With HISS, we obtain for the (1 1 0) facet of Pd3NiCu2 (P4/mmm, no. 123) (6.2-Å-thick slab) a density of states within about 0.2 eV of the Fermi energy of 0.180 states/eV per atom, a spin polarization around the Fermi energy of -9.97 % and a highest spin magnetic moment among all atomic sites of 1.659 μB. With DFT-PBEsol, we obtain for the (1 0 0) facet of TiMo2Ga2 (P4/mbm, no. 127) (16.7-Å-thick slab) a density of states within about 0.2 eV of the Fermi energy of 0.658 states/eV per atom. With BEEF-vdW, we obtain for Fe6PtPdNi2 (P4mm, no. 99) a density of states within about 0.2 eV of the Fermi energy of 0.810 states/eV per atom, a spin polarization around the Fermi energy of -61.95 % and a highest spin magnetic moment among all atomic sites of 2.869 μB. Calculations on the (1 0 0) facet of SrPd4In6 (I-42m, no. 121) (10.5-Å-thick slab) with WC yield a density of states within about 0.2 eV of the Fermi energy of 0.580 states/eV per atom. Calculations on LaPd2Ga (P6_3/mmc, no. 194) with DFT-PBEsol yield a density of states within about 0.2 eV of the Fermi energy of 0.515 states/eV per atom, a polycrystalline shear modulus in the Voigt-Reuss-Hill approximation of 34.33 GPa, a Young's modulus (Voigt–Reuss–Hill average) of 92.16 GPa, an elastic stiffness coefficient c11 of 165.9 GPa, an elastic stiffness coefficient c12 of 90.78 GPa and an elastic stiffness coefficient c13 of 66.52 GPa. Calculations on the (1 0 0) facet of MgZr2In (I4/mmm, no. 139) (4.4-Å-thick slab) with DFT-HSE06 yield a density of states within about 0.2 eV of the Fermi energy of 0.901 states/eV per atom. Calculations on LaRhPF (P4/nmm, no. 129) with DFT-PBEsol yield a density of states within about 0.2 eV of the Fermi energy of 0.364 states/eV per atom, a polycrystalline shear modulus in the Voigt-Reuss-Hill approximation of 74.72 GPa, a Young's modulus (Voigt–Reuss–Hill average) of 189.4 GPa, an elastic stiffness coefficient c11 of 229.1 GPa, an elastic stiffness coefficient c12 of 110.2 GPa and an elastic stiffness coefficient c13 of 90.08 GPa. With MS-PBEl, we obtain for the (100) surface of YbNi2P2 (I4/mmm) (11.5 Å film) (remark: doubtful) a density of states within about 0.2 eV of the Fermi energy of 0.468 states/eV per atom.